Simulation summary

With DD-PBE0 on HSE06 geometries, we obtain for Ge on La's site next to interstitial O in hexagonal La2O3 in P-3m1 (charge +2, spin 1/2, about C1 symmetry) a total germanium spin population of 0.00 electrons, a total lanthanum spin population of 0.01 electrons and a total oxygen spin population of 1.00 electrons.
With r²SCAN molecular dynamics, we obtain for one impact of a neutral 50 eV Ar atom on monolayer of MoS2 (incident at 55° from the normal, on a line that passes 1.18 Å from S at the top and 1.53 Å from S at the top, slab at 0 K, depths below the host's highest atom, negative above it) (remark: one trajectory, not a mean) a ΔE<sub>pot</sub>(t = 0.8 fs) of -0.02 eV, a ΔE<sub>pot</sub>(t = 5 fs) of 0.01 eV, a ΔE<sub>pot</sub>(t = 9.2 fs) of 0.09 eV, a ΔE<sub>pot</sub>(t = 13.4 fs) of 0.30 eV, a ΔE<sub>pot</sub>(t = 17.6 fs) of 1.36 eV and a ΔE<sub>pot</sub>(t = 21.9 fs) of 5.33 eV.
Calculations on Au diffusing by the vacancy mechanism in Os (osmium) in P6<sub>3</sub>/mmc (Os-site substitutional–vacancy pair, vacancy also on the Os site) with PBEsol on r²SCAN geometries (remark: not checked against measurements) yield a migration energy in the (001) plane of 3.27 eV, an E<sub>m</sub> (3D), upper bound of 3.48 eV, a peak energy of the highest impurity–vacancy exchange step, measured from the most strongly bound impurity–vacancy pair of 1.88 eV and a vacancy–solute binding energy, positive for attraction of 0.63 eV.
With binary-encounter-Bethe (BEB) theory on G0W0 levels//ωB97X-D3(BJ), we obtain for gaseous Se(SiMe3)2 (name: bis(trimethylsilyl)selenium) (remark: not checked against measurements) an electron-impact TICS at 10 eV of 0.509 Å², an electron-impact TICS at 12 eV of 2.02 Å², an electron-impact TICS at 15 eV of 5.58 Å², an electron-impact TICS at 20 eV of 13.3 Å², an electron-impact TICS at 30 eV of 23.5 Å² and an electron-impact TICS at 50 eV of 30.6 Å².
With r²SCAN+rVV10, we obtain for the reaction WF6 → WF5* + F* (dissociative adsorption) on Re(0001) clean surface (in-plane supercell area 1.05 nm²) a change in the product's energy relative to the separated reactants on including ZPE of -0.02 eV.
Calculations on the reaction Si2H6(g) + Cl* → SiH3* + SiH3Cl(g) (exchange with a surface group; the two bonds swap partners) at a surface Sn atom next to Ge on Cl-covered Ge(001)-2×1 (2.56 nm² cell) with rev-vdW-DF2//r²SCAN+rVV10 (remark: not checked against measurements) yield an adsorption energy of the reactant before it reacts (negative values mean binding) of -0.28 eV, an E(separated products) − E(separated reactants) of -0.68 eV, a reaction energy to the adsorbed product state, referenced to the separated reactants, before desorption of -0.69 eV and a desorption energy of the gaseous product of 0.01 eV.
Calculations on TiBr<sub>4</sub>* → TiBr<sub>3</sub>* + Br* on Si-terminated C54-TiSi<sub>2</sub>(111) with 17.6 H/nm² preadsorbed (slab cell with a surface area of 1.36 nm²) with r²SCAN+rVV10//rev-vdW-DF2 (remark: the same calculation in rev-vdW-DF2 missed its lab check on clean surfaces' barriers; the surface itself rearranges; an adsorbed state may be short-lived; the layer has a lower arrangement that the search missed; the search may have missed a lower arrangement of the layer; may include a further rebuilding of the surface) yield an E<sub>a</sub> from the adsorbed reactant of 0.72 eV.
With r²SCAN+rVV10, we obtain for the band of the Si-O stretch of O bonded to Si and three W (mixed with the symmetric W-O stretch of O bonded to Si and three W; one mode per cell) at the reacting site after the step SiMe3(NMe2) → SiMe3* + NMe2* on W(110), with half a layer of O in threefold hollows (2×1) (1.1 nm² cell) (remark: not checked against measurements; the product may have lower forms) an IR intensity per cell from the dynamic dipole normal to the surface of 82 km/mol.